AgInSe$_2$(110) [I$\bar{4}$2d] deposited on Cu$_2$O(110) [Pn$\bar{3}$m] by r²SCAN+rVV10 → shortest distance across 2.21 Å
Zn0.3125Cd0.6875Se/Cd0.3125Mg0.6875S0.5Se0.5 on Zn0.25Cd0.75Se(001) by HSE06 + SOC → electron barrier from the first layer into the second 0.682 eV, hole barrier from the first layer into the second 0.674 eV, computed first layer's gap 1.56 eV, computed second layer's gap 2.91 eV
P63/mmc Ti(10-10) on C2/c CaGa4O7(100) by r²SCAN+rVV10 (remark: this method failed a lab check: work of separation) → work of separation 5.11 J/m²
K$_3$Sb(0001) [P6$_3$/mmc]/Si(111) [Fd$\bar{3}$m] heterointerface by r²SCAN+rVV10 with HSE06 band edges → valence offset (film less substrate) 0.119 eV, conduction offset (film less substrate) -0.128 eV
lanthanum oxytelluride (space group I4/mmm, tetragonal) by DFT (r2SCAN) → shear modulus 36 GPa, Young's modulus 92 GPa
Si$_3$N$_4$(10$\bar{1}$0) [P31c] deposited on CuGaSe$_2$(110) [I$\bar{4}$2d] by r²SCAN+rVV10 → work of separation 1.33 J/m², shortest distance across 1.83 Å, interface dipole 0.107 eV
amorphous SiO$_2$–HfO$_2$ dielectric stack incorporating a layer of Ge–Zr–O with cation fractions of 50% Ge and 50% Zr by DFT (r2SCAN) (remark: a learned potential made the glass) → threshold shift -0.046 V, added thickness 2.70 Å, energy per cation from its crystalline oxide 0.390 eV
film of Ti$_5$Se$_4$(100) [I4/m] on AlN(10$\bar{1}$0) [P6$_3$mc], lattice match 2 by r²SCAN+rVV10 with HSE06 band edges (remark: this method failed a lab check: a barrier's change between two metals on one substrate) → electron barrier 2.68 eV, hole barrier 2.97 eV
TaSi$_2$(10$\bar{1}$0) [P6$_4$22] deposited on Mo(110) [Im$\bar{3}$m] by r²SCAN+rVV10 → work of separation 4.31 J/m², shortest distance across 2.37 Å, contact potential -0.206 eV
ScTaO$_4$(110) [P2/c]/BaMgF$_4$(010) [Cmc2$_1$] heterointerface by r²SCAN+rVV10 with HSE06 band edges → valence offset (film less substrate) 2.75 eV, conduction offset (film less substrate) -0.925 eV
P6/mmm ScB2(11-20) on Cmc21 Y3GaO6(110) by r²SCAN+rVV10 → shortest distance across 1.47 Å, interface dipole 1.78 eV
Nb$_3$Au(110) [Pm$\bar{3}$n] deposited on AlSb(110) [F$\bar{4}$3m] by r²SCAN+rVV10 (remark: this method failed a lab check: work of separation) → work of separation 2.72 J/m²
GeSe(001) [Pnma] deposited on SrTiO$_3$(110) [Pm$\bar{3}$m] by r²SCAN+rVV10 → work of separation 0.593 J/m², shortest distance across 1.83 Å, interface dipole 0.211 eV
LaOBr(001) (matlockite structure) covered by Pt(001) by r²SCAN+rVV10 → spacing 2.53 Å
Sb impurity in Ni at T = 600 K by DFT (r2SCAN) → free energy of segregation to grain boundaries -0.712 eV, segregation energy at the deepest site -0.977 eV, volume added per dissolved atom 8.54 Å³
CaP(10$\bar{1}$0) [P$\bar{6}$2m]/Ca$_2$AsI(0001) [R$\bar{3}$m] heterointerface by r²SCAN+rVV10 with HSE06 band edges → valence offset (film less substrate) 0.0878 eV, conduction offset (film less substrate) -0.990 eV